{"compound": "reaction AlCpI* → AlI* + (Cp)* on Al/Rh-terminated RhAl(110)", "method": "RPBE//rev-vdW-DF2", "remark": "this method puts whole depositions too far uphill", "reaction energy for separately adsorbed reactants and products [eV]": -0.12}
{"compound": "amorphous SiO₂ with 4.1×10¹⁴ OH/cm²", "system": "reaction O-H* + SiHCl3 → O-SiCl3* + H2, in-plane cell area 1.45 nm²", "method": "rev-vdW-DF2//r2SCAN+rVV10", "remark": "not checked against measurements; one patch of a glass that a learned potential made; the slab has a lower form", "final-state energy with products adsorbed, relative to reactants at infinite separation [eV]": -1.07, "reaction energy to the fully separated products, referenced to the separated reactants [eV]": -1.02, "reaction energy for desorption of the gaseous product [eV]": 0.05}
{"compound": "the reaction CH2CCH* → CHCCH* + H* on Mo(321)", "method": "optB88-vdW//rev-vdW-DF2", "remark": "not checked against measurements", "reaction energy for separately adsorbed reactants and products [eV]": -0.39}
{"compound": "Al(C₂H₅)₂F(ads) → Al(C₂H₅)F(ads) + C₂H₅(ads) on mixed-terminated (Al/Co) CoAl(110)", "method": "r2SCAN+rVV10//rev-vdW-DF2", "remark": "this method puts whole depositions too far uphill; the slab's lower magnetic state isn't used", "reaction energy for separately adsorbed reactants and products [eV]": -0.42}
{"compound": "the reaction CH2CNCH* → CH2CNC* + H* on Ir(111)", "method": "rev-vdW-DF2", "remark": "not checked against measurements", "reaction energy for separately adsorbed reactants and products [eV]": 0.12}
{"compound": "the reaction CH2OH* → CHOH* + H* on Co/Si-terminated CoSi(100)", "method": "RPBE//rev-vdW-DF2", "remark": "not checked against measurements", "reaction energy for separately adsorbed reactants and products [eV]": 0.32}
{"compound": "reaction RuO(tmm)* → RuO* + tmm* on Ru(0001)", "system": "tmm: trimethylenemethane", "method": "RPBE//rev-vdW-DF2", "remark": "this method puts whole depositions too far uphill", "reaction energy for separately adsorbed reactants and products [eV]": -0.36}
{"compound": "the reaction CCCH2O* + O* → CCCHO* + OH* on Cu(111)", "method": "optB88-vdW//rev-vdW-DF2", "remark": "not checked against measurements", "reaction energy for separately adsorbed reactants and products [eV]": -0.33}
{"compound": "F-covered Nb(110) (0.8 F atoms per nm² on the terrace)", "system": "etch step *Nb + *F → NbF(g) (the Nb is an adatom, and takes F from the terrace), 1.23 nm² slab cell", "method": "RPBE//r2SCAN+rVV10", "remark": "not checked against measurements", "reaction energy to the most stable adsorbed product state found [eV]": 0.05}
{"compound": "bare W(110)", "system": "reaction HfCp(NMe2)3 → C11H22HfN3* + H* (by C-H scission; HfCp(NMe2)3 = (cyclopentadienyl)tris(dimethylamido)hafnium) at a full inhibitor layer of (dimethylamino)trimethylsilane (bound by SiMe3(NMe2) → SiC5H14N* + ½ H2; 2.0 per nm²), less one molecule per cell,, 1.48 nm² cell", "method": "optB88-vdW//r2SCAN+rVV10", "remark": "not checked against measurements", "final-state energy with products adsorbed, relative to reactants at infinite separation [eV]": -2.23}
{"compound": "clean germanium (100) surface with buckled Ge-Ge dimers and p(2×2) periodicity", "system": "etch step (*Ge)2(*GeBr)GeBr → the surface without it + GeBr2(g) (GeBr2 leaving, with its neighbour's Br; once the site has reacted with 1 Br2), 1.28 nm² slab cell", "method": "RPBE//r2SCAN+rVV10", "remark": "r2SCAN+rVV10 missed its lab check on desorption; for the first to leave a perfect terrace", "energy of reaction with the products at infinite separation [eV]": 2.42}
{"compound": "splitting of molecularly adsorbed H₂ into 2 H adatoms on the Si-terminated (112) facet of tetragonal-phase WSi₂", "method": "optB88-vdW//rev-vdW-DF2", "remark": "not checked against measurements", "reaction energy for separately adsorbed reactants and products [eV]": -1.08}
{"compound": "TaN(101̄1) surface reaction Ta(NH₃)F₄* → Ta(NH₂)F₄* + H* (ε phase, N-terminated slab)", "method": "rev-vdW-DF2", "remark": "this method puts whole depositions too far uphill", "reaction energy for separately adsorbed reactants and products [eV]": -1.08}
{"compound": "CH₃NH(ads) → CH₃N(ads) + H(ads) on Al-terminated Al₃Ti(110)", "method": "rev-vdW-DF2", "remark": "not checked against measurements", "reaction energy for separately adsorbed reactants and products [eV]": -0.14}
{"compound": "the reaction Al(CH3)* + H* → Al* + CH4* on Al-terminated γ-TiAl(110)", "method": "RPBE//rev-vdW-DF2", "remark": "this method puts whole depositions too far uphill", "reaction energy for separately adsorbed reactants and products [eV]": 0.78}
{"compound": "dissociation of adsorbed SiF₃I into adsorbed SiF₂I and an adsorbed F atom on Si-terminated MnP-type RhSi(011) (axes b < a < c)", "method": "RPBE//rev-vdW-DF2", "remark": "not checked against measurements", "reaction energy for separately adsorbed reactants and products [eV]": -1.04}
{"compound": "clean silicon (001) surface with a 2×1 reconstruction", "system": "reaction SnCl2(g) → SnCl2* (addition to dangling bonds; the Sn atom bridges the two sites) at the two atoms of one dimer (bare Si and bare Si), in-plane supercell area 2.36 nm²", "method": "r2SCAN+rVV10", "remark": "not checked against measurements; other bonds change too", "energy of the product relative to the separated reactants [eV]": -2.34}
{"compound": "a-Si₃N₄ slab terminated by NH₂ (4.3 nm⁻²) and NH (4.3 nm⁻²)", "system": "reaction N-H* + Hf(NMe2)4 → N-Hf(NMe2)3* + HNMe2 (Hf(NMe2)4 = tetrakis(dimethylamido)hafnium) at a full inhibitor layer of trichloro(propyl)silane (bound by Si(nPr)Cl3 + H* → SiC3H7Cl2* + HCl; 2.6 per nm²), in-plane cell area 1.16 nm²", "method": "r2SCAN+rVV10", "remark": "not checked against measurements; its edge-sharing tetrahedra may be unusually reactive; one patch of a glass that a learned potential made; the slab has a lower form", "final-state energy with products adsorbed, relative to reactants at infinite separation [eV]": 1.09}
{"compound": "Sc(C₂H₄)Br₂(ads) → ScBr₂(ads) + C₂H₄(ads) on mixed-terminated (Al/Sc) Al₃Sc(111)", "method": "optB88-vdW//rev-vdW-DF2", "remark": "this method puts whole depositions too far uphill", "reaction energy for separately adsorbed reactants and products [eV]": 0.07}
{"compound": "bare C54 TiSi₂(001) surface", "system": "reaction Ru(EtCp)(NC4H4) → Ru(EtCp)* + NC4H4* (Ru(EtCp)(NC4H4) = (ethylcyclopentadienyl)(pyrrolyl)ruthenium), in-plane cell area 1.57 nm²", "method": "RPBE//r2SCAN+rVV10", "remark": "not checked against measurements; the slab has a lower form", "final-state energy with products adsorbed, relative to reactants at infinite separation [eV]": -1.96}
{"compound": "the reaction Mo(NH2)Br2* → MoBr2* + NH2* on Mo/N-terminated β-Mo2N(001)", "method": "RPBE//rev-vdW-DF2", "remark": "this method puts whole depositions too far uphill", "reaction energy for separately adsorbed reactants and products [eV]": -0.14}
{"compound": "SiHCH₃(ads) → SiCH₃(ads) + H(ads) on Si-terminated CoSi₂(111)", "method": "r2SCAN+rVV10//rev-vdW-DF2", "remark": "not checked against measurements", "reaction energy for separately adsorbed reactants and products [eV]": -0.48}
{"compound": "PtCl(CO)* → PtCl* + CO* on Si-terminated PtSi(011) (lattice parameters b < a < c)", "method": "RPBE//rev-vdW-DF2", "remark": "this method puts whole depositions too far uphill", "reaction energy for separately adsorbed reactants and products [eV]": 0.95}
{"compound": "the reaction CpH* → (Cp)* + H* on Ru/Si-terminated CsCl-type RuSi(110)", "method": "optB88-vdW//rev-vdW-DF2", "remark": "not checked against measurements", "reaction energy for separately adsorbed reactants and products [eV]": 0.30}
{"compound": "BPSG (Si₂₈B₆P₄O₇₅ model, Si:B:P = 14:3:2)", "system": "reaction B-O + H2O → B-OH + H-O of one molecule with one B-O bond, at a representative 1.38 Å B–O bond, attacked B coordinated by 3 O, leaving O by 1 B and 1 P, B–O–P angle 142°", "method": "rev-vdW-DF2 on r2SCAN+rVV10 geometries", "remark": "the same calculation in r2SCAN+rVV10 missed its lab check on reaction energies; the glass is a bond-switching model", "energy of the product minus that of the free molecule plus the empty glass [eV]": -0.25}
{"compound": "reaction Rh(EtCp)(cod)* + O* → Rh(cod)* + cyclo[C(CH2CH3)(O)CHCHCHCH]* on Rh(211)", "system": "cod: 1,5-cyclooctadiene", "method": "optB88-vdW//rev-vdW-DF2", "remark": "this method puts whole depositions too far uphill", "reaction energy for separately adsorbed reactants and products [eV]": -0.76}
{"compound": "amorphous Al₂O₃ with 7.2×10¹⁴ OH/cm²", "system": "reaction GaMe3 → GaMe2* + Me* (GaMe3 = trimethylgallium), in-plane cell area 1.11 nm²", "method": "ωB97M-V//r2SCAN+rVV10", "remark": "not checked against measurements; one patch of a glass that a learned potential made; other bonds change too; the slab has a lower form", "final-state energy with products adsorbed, relative to reactants at infinite separation [eV]": -0.58}
{"compound": "bare TiN(100)", "system": "reaction [C2H3O2]* + Zr(NMe2)4 → NMe2* + [C2H3O2]Zr(NMe2)3* (Zr(NMe2)4 = tetrakis(dimethylamido)zirconium) at a full inhibitor layer of acetic acid (bound by AcOH → C2H3O2* + ½ H2; 5.6 per nm²), 1.78 nm² cell", "method": "optB88-vdW//r2SCAN+rVV10", "remark": "not checked against measurements", "final-state energy with products adsorbed, relative to reactants at infinite separation [eV]": 0.29}
{"compound": "dissociation of cyclo[CH₂CH₂CH₂CH₂CH]* into cyclo[CH₂CH₂CH₂CHCH]* and H* on the Si-terminated (112) surface of tetragonal MoSi₂", "method": "r2SCAN+rVV10//rev-vdW-DF2", "remark": "not checked against measurements", "reaction energy for separately adsorbed reactants and products [eV]": 0.10}